Calculated properties

TiTc$_2$Sb(311) surface (space group Fm$\bar{3}$m) was studied in DFT (PBEsol), where its surface energy per unit area equals 2.15 J m⁻².
Ta$_2$Co$_3$Si(20$\bar{2}$1) surface (space group P6$_3$/mmc) was studied in DFT (r2SCAN), where its surface energy per unit area equals 2.85 J m⁻².
Nb$_3$W(111) surface (space group Fm$\bar{3}$m) was studied in r2SCAN+rVV10, where its surface energy per unit area equals 3.07 J m⁻².
Mg$_3$Ag$_4$Ga(01$\bar{1}$5) surface (space group R$\bar{3}$m) was studied in DFT (r2SCAN), where its surface energy per unit area equals 0.97 J m⁻².
Within DFT (PBEsol), Hf$_2$CuSi$_4$(150) surface (space group Cmcm) is found to have a surface energy per unit area of 2.03 J m⁻².
Within r2SCAN+rVV10, In$_2$SnSe(0001) surface (space group P$\bar{3}$m1) is found to have a surface energy per unit area of 0.30 J m⁻².
Within DFT (r2SCAN), Ca$_{16}$HfGe$_{15}$N$_{32}$(121) surface (space group I$\bar{4}$) (remark: may be polar) is found to have a surface energy per unit area of 1.68 J m⁻².
The (081) surface of Ta5B6 (space group Cmmm) was studied in DFT (r2SCAN), where its surface energy per unit area equals 3.20 J m⁻².
Within r2SCAN+rVV10, SrAlSiH(01$\bar{1}$2) surface (space group P3m1) (remark: may be polar) is found to have a surface energy per unit area of 1.10 J m⁻².
Within DFT (r2SCAN), the (100) surface of KNaBi2Ti4O12 (space group Amm2) is found to have a surface energy per unit area of 0.84 J m⁻².
Y$_7$BiV$_8$O$_{32}$(102) surface (space group I$\bar{4}$) was studied in DFT (r2SCAN), where its surface energy per unit area equals 0.99 J m⁻².
Within DFT (r2SCAN), the (101) surface of Rb3MnBr5 (space group I4/mcm) is found to have a surface energy per unit area of 0.16 J m⁻².
Pt$_5$CdSi(112) surface (space group P4/mmm) was studied in DFT (r2SCAN), where its surface energy per unit area equals 1.56 J m⁻².
Y$_3$Pt$_4$Si$_4$(101) surface (space group Immm) was studied in DFT (r2SCAN), where its surface energy per unit area equals 1.47 J m⁻².
hexagonal InGaO$_3$(21$\bar{3}$0) surface (space group P6$_3$/mmc) was studied in DFT (r2SCAN), where its surface energy per unit area equals 1.36 J m⁻².
W$_2$CuAl$_5$(101) surface (space group P4/mmm) was studied in DFT (r2SCAN), where its surface energy per unit area equals 2.17 J m⁻².
The (011) surface of Ba3O (space group Cmme) was studied in DFT-LDA, where its surface energy per unit area equals 0.28 J m⁻².
Fe$_2$Pt$_3$(100) surface (space group Fdd2) was studied in DFT (r2SCAN), where its surface energy per unit area equals 1.70 J m⁻².
Within DFT (r2SCAN), hcp Co(10$\bar{1}$1) surface is found to have a surface energy per unit area of 2.46 J m⁻². Experiment gives Co (β (HCP), P63/mmc) a mean surface energy of 2.1 J/m².
Be$_2$SnGeP$_4$(213) surface (space group I$\bar{4}$) was studied in r2SCAN+rVV10 (remark: may be polar), where its surface energy per unit area equals 1.36 J m⁻².
Y$_2$AuS(111) surface (space group Cmcm) was studied in DFT (r2SCAN), where its surface energy per unit area equals 0.90 J m⁻².
Zn$_2$SiO$_4$-III(210) surface (space group Pnma) was studied in DFT (r2SCAN), where its surface energy per unit area equals 0.82 J m⁻².
W$_{11}$Al$_4$(1$\bar{1}$2) surface (space group P$\bar{1}$) was studied in DFT (r2SCAN), where its surface energy per unit area equals 2.66 J m⁻².
Lu$_2$Mn$_{12}$P$_7$(10$\bar{1}$0) surface (space group P$\bar{6}$) was studied in DFT (r2SCAN), where its surface energy per unit area equals 1.59 J m⁻².